Computed values

In2GaN3 (Pm)
functional: r2SCAN meta-GGA
remark: doubtful: the gap is so narrow that the bands may be inverted
hole mass (harmonic mean over directions): 0.115 m_e

TiCu3 (P4/mmm)
functional: vdW-DF-cx
remark: doubtful
magnetic moment: 0.2 μB per atom

PdTeO4 (C2/c)
functional: DFT (PBEsol)
lowest optical phonon at the zone centre (negative if imaginary): 100.6 cm⁻¹

Sc3CuAl3Si2 (P-62m)
functional: HSE06 hybrid DFT
remark: doubtful: it includes the strain energy of another functional's geometry
formation energy: -0.7 eV per atom

ZrCaGeO5 (C2/c)
functional: HSE06 hybrid DFT
formation energy: -2.8 eV per atom

CuSbF6 (R-3)
functional: TASK
magnetic moment: 0.0 μB per atom

LiTlRuH6 (P312)
functional: PET-OMat-S (machine-learned potential)
remark: without LO-TO splitting
highest zone-center phonon: 1978 cm⁻¹

AlYAg (P6_3/mmc)
functional: DFT (PBEsol)
bulk modulus: 80 GPa

Ga2Se2Te (C2/m)
functional: r2SCAN meta-GGA
density of states within about 0.4 eV of the Fermi level: 0.434 states/eV per atom

ScTiV2P2 (I4mm)
functional: AM05
calculated band gap: 0.0 eV

Rh5Nb (Cmmm), +2.4% biaxial strain in the (001) plane
functional: r²SCAN+SOC
volume: 15 Å³ per atom

Mo3Ge2Si4 (C222)
functional: HSE06 hybrid DFT
formation energy: -0.4 eV per atom